Within transition-state theory on HSE06-D3(BJ)//r2SCAN+rVV10, the reaction O-H* + HfCp(NMe2)3 → O-Hf(C5H5)(NMe2)2* + HNMe2 (HfCp(NMe2)3 = (cyclopentadienyl)tris(dimethylamido)hafnium) at a full inhibitor layer of butylphosphonic acid (bound by BuPO3H2 + OH* → PC4H10O3* + H2O; 3.4 per nm²) on a-SiO₂ with a surface OH coverage of 4.1 per nm² (1.45 nm² supercell, gas pressure 10 Pa) (remark: not checked against measurements; from a constrained structure, not a true saddle; one patch of a glass that a learned potential made; the separated products may be too high; the slab has a lower form; the true top may be higher; with estimated vibrations) is found to have a log10 of the net turnover frequency in s⁻¹ at 150 °C, neglecting competing reactions of -29.4, a log10 of the net turnover frequency in s⁻¹ at 250 °C, neglecting competing reactions of -24.7 and a log10 of the net turnover frequency in s⁻¹ at 350 °C, neglecting competing reactions of -21.6.
Within transition-state theory on HSE06-D3(BJ)//r2SCAN+rVV10, the reaction Mo(CO)6 → MoC6O6(NH2)* (in which the surface's Si-N bond parts, with what it took from the surface in brackets) at a full inhibitor layer of benzotriazole (bound by benzotriazole + NH2* → C6H4N3* + NH3; 3.4 per nm²), less one molecule per cell, on amorphous Si₃N₄, surface groups: 4.3 NH₂/nm² + 4.3 NH/nm² (1.16 nm² supercell, gas pressure 10 Pa) (remark: not checked against measurements; from a constrained structure, not a true saddle; its edge-sharing tetrahedra may be unusually reactive; one patch of a glass that a learned potential made; the final products' energy is unknown; the slab has a lower form; with estimated vibrations) is found to have a log10 of the net turnover frequency in s⁻¹ at 150 °C, neglecting competing reactions of -37.0, a log10 of the net turnover frequency in s⁻¹ at 250 °C, neglecting competing reactions of -30.0 and a log10 of the net turnover frequency in s⁻¹ at 350 °C, neglecting competing reactions of -25.2.